First-principles data

optB88-vdW//rev-vdW-DF2 gives the reaction Mo((CH3)3CN)N* → MoN* + (CH3)3CN* on Mo/N-terminated β-Mo2N(001) (remark: this method puts whole depositions too far uphill; the program warned about an electronic state) a reaction energy (each species adsorbed separately) of 0.46 eV. optB88-vdW//rev-vdW-DF2 predicts that the dissociation of adsorbed CH3CH(CH3)NCHCNC(CH2)CH2 into adsorbed CH3CH(CH2)NCHCNC(CH2)CH2 and H on Ni(111) (remark: not checked against measurements) has a reaction energy (each species adsorbed separately) of 0.26 eV. RPBE//rev-vdW-DF2 predicts that the reaction CHNCC* → CCNC* + H* on Al/Co-terminated CoAl(110) (remark: not checked against measurements) has a reaction energy (each species adsorbed separately) of -0.15 eV. r2SCAN+rVV10//rev-vdW-DF2 predicts that the dissociation of adsorbed CHOH into adsorbed HCO and H on the Al/Ni-terminated NiAl(110) surface (remark: not checked against measurements) has a reaction energy (each species adsorbed separately) of -0.65 eV. r2SCAN+rVV10 predicts that the reaction [C2H3O2]* + Ru(chd)(CO)3 → [C2H3O2]Ru(chd)(CO)2* + CO (Ru(chd)(CO)3 = tricarbonyl(1,3-cyclohexadiene)ruthenium) at a full inhibitor layer of acetic acid (bound by AcOH → C2H3O2* + ½ H2; 7.6 per nm²) on bare Ru(0001) surface (supercell area of 1.57 nm²) (remark: not checked against measurements) has a reaction energy (from the separated reactants to the adsorbed products) of 1.32 eV and a reaction energy (from the separated reactants to the separated products) of 1.47 eV. r2SCAN+rVV10 predicts that the reaction O-H* + SiH4 → O-SiH3* + H2 on model SiOCH: methylated a-SiO2, 2.8 Si-CH3 nm⁻², 1.4 OH nm⁻² (supercell area of 1.45 nm²) (remark: not checked against measurements; one patch of a glass that a learned potential made; the slab may have a lower form) has a reaction energy (from the separated reactants to the adsorbed products) of -1.00 eV, a reaction energy (from the separated reactants to the separated products) of -0.96 eV and a desorption energy of the gaseous product of 0.04 eV. optB88-vdW//rev-vdW-DF2 predicts that CH2NC* → CH2* + CN* on Al/Ir-terminated IrAl(110) (remark: not checked against measurements) has a reaction energy (each species adsorbed separately) of 0.07 eV. RPBE//rev-vdW-DF2 predicts that the reaction Al(CH3)(Cp)* → Al(Cp)* + CH3* on Al-terminated γ-TiAl(110) (remark: this method puts whole depositions too far uphill) has a reaction energy (each species adsorbed separately) of -0.24 eV. RPBE//rev-vdW-DF2 gives the reaction SiH3N(CH3)2* → SiH2N(CH3)2* + H* on Mo(111) (remark: not checked against measurements) a reaction energy (each species adsorbed separately) of -1.52 eV. r2SCAN+rVV10 gives the reaction [C4H8S]H* + RuO4 → [C4H8S]ORuO2(OH)* at a full inhibitor layer of butanethiol (bound by BuSH → C4H9S* + ½ H2; 6.1 per nm²) on bare Cu(111) surface (supercell area of 1.48 nm²) (remark: not checked against measurements) a reaction energy (from the separated reactants to the adsorbed products) of -1.25 eV. r2SCAN+rVV10 predicts that the reaction Hf(NMe2)4 → HfC8H24N4(H)* (in which the surface's O-H bond parts, with what it took from the surface in brackets; Hf(NMe2)4 = tetrakis(dimethylamido)hafnium) at a full inhibitor layer of aniline (bound by aniline + OH* → C6H6N* + H2O; 4.2 per nm²) on amorphous HfO2 with 6.7 OH/nm² (supercell area of 1.19 nm²) (remark: not checked against measurements; a product has no bond to the surface, and might desorb; one patch of a glass that a learned potential made) has a reaction energy (from the separated reactants to the adsorbed products) of -0.56 eV. rev-vdW-DF2//r2SCAN+rVV10 predicts that the reaction [C2H3O2]* + Mo(MeCp)(CO)2(NO) → [C2H3O2]Mo(MeCp)(CO)(NO)* + CO (Mo(MeCp)(CO)2(NO) = dicarbonyl(methylcyclopentadienyl)(nitrosyl)molybdenum) at a full inhibitor layer of acetic acid (bound by AcOH + OH* → C2H3O2* + H2O; 5.4 per nm²), less one molecule per cell, on amorphous Al2O3 with 7.2 OH/nm² (supercell area of 1.11 nm²) (remark: not checked against measurements; one patch of a glass that a learned potential made; the reference layer relaxed to a lower form; the slab has a lower form) has a reaction energy (from the separated reactants to the adsorbed products) of 0.60 eV and a reaction energy (from the separated reactants to the separated products) of 0.78 eV.